Computed values

Calculations on tetrakis(dimethylamido)hafnium adsorbed on a full inhibitor layer of diethyl disulfide (bound by Et2S2 → 2 C2H5S*; 2.7 per nm²), less one molecule per cell, on bare W(110) (1.48 nm² cell) with optB88-vdW//r2SCAN+rVV10 (remark: not checked against measurements) yield an E_ads of the molecule (negative = bound) of -1.13 eV. Calculations on tricarbonyl(trimethylenemethane)ruthenium adsorbed on a full inhibitor layer of 1,3-dimethylimidazol-2-ylidene (bound by IMe → C5H7N2* + ½ H2; 3.4 per nm²), less one molecule per cell, on clean TiN (100) facet (1.78 nm² cell) with optB88-vdW//r2SCAN+rVV10 (remark: not checked against measurements) yield an E_ads of the molecule (negative = bound) of -0.89 eV. Calculations on Hf(NO3)4 adsorbed on a full inhibitor layer of bis(dimethylamino)dimethylsilane (bound by SiMe2(NMe2)2 + H* → SiC4H12N* + C2H7N; 1.7 per nm²) on amorphous HfO2 with 6.7 OH/nm² (1.19 nm² cell) with rev-vdW-DF2//r2SCAN+rVV10 (remark: not checked against measurements; one patch of a glass that a learned potential made) yield an E_ads of the molecule (negative = bound) of -0.46 eV.